DFT results

Crystal & Space group & Case & Theory & Remark & Result \\
\hline
Ga2AlAs3(11-20) surface & P3m1 & 6.1 Å thick layer & DFT-PBEsol & - & ionization potential 5.17 eV \\
Ba3GaN3(0001) surface & P63/m & 11.4 Å thick layer & DFT-PBEsol & - & surface formation energy 0.41 J/m² \\
CaNiPI & R3m & - & PBE+D3(BJ) & - & unit-cell edge length a 3.852 Å; lattice constant c 21.97 Å; D_calc 4.529 g/cm^3; mean nearest-neighbor separation 2.619 Å; avg. interlayer spacing 7.324 Å \\
LaNbO4 & I41/a & (001) surface, 5.9 Å film & DFT-PBE & - & ionization potential 6.82 eV \\
Ta2VC3(0 0 1) surface & Immm & 13.7 Å thick layer & DFT (LDA) & - & surface formation energy 4.05 J/m² \\
Ga8Te4Se3S & P3m1 & neutral sulfur-on-tellurium antisite (site 3 of 4), periodic cell with 48 atoms & r2SCAN+D3(BJ) & - & calculated largest Eg near the Fermi energy 0.611 eV; calculated gap between the highest occupied and lowest unoccupied levels 0.611 eV \\
Co3Ni(1 1 0) surface & P4/mmm & 6.9 Å thick layer & vdW-DF-cx & - & surface formation energy 3.31 J/m² \\
NbP & I41md & (110) surface, 3.5 Å film & DFT (LDA) & - & electron work function 4.53 eV \\
ε-InSe & P-6m2 & sheet, 1 layer & optB86b-vdW & - & ionization potential 6.16 eV \\
TaSbNbAsO10 & Amm2 & - & PBE0 & doubtful: it includes the strain energy of another functional's geometry & Ta2NbAsO10–Sb2NbAsO10 mixing energy (Amm2 endmembers as reference) -1.676 meV/atom \\
Na2Li4CdCl8 & I4/mmm & - & SevenNet-0+D3(BJ) (machine-learned potential) & - & θD from the mean sound velocity 306.4 K \\
CaC2 (calcium carbide) & I4/mmm & (0 0 1) facet, 15.8 Å thick layer & rVV10 & - & calculated band gap 1.53 eV \\
LiCuPb(11-20) surface & P63/mmc & 4.7 Å thick layer & DFT-PBE & - & surface formation energy 0.60 J/m² \\
B2 AlFe(1 1 0) surface & - & 8.0 Å thick layer & DFT-PBEsol & - & density of states within about 0.2 eV of the Fermi energy 0.970 states/eV per atom; spin polarisation in the vicinity of the Fermi level -57.91 %; maximum spin magnetic moment on a single atom 1.964 μ_B \\
BiSbSe2Te & C2/m & - & PBE+D3(BJ) & doubtful: the gap is so narrow that the bands may be inverted & directionally averaged hole effective mass (harmonic mean) 0.112 m_0 \\
L12 AuCu3(1 1 1) surface & - & 8.6 Å thick layer & DFT-PBE & - & density of states within about 0.2 eV of the Fermi energy 0.301 states/eV per atom \\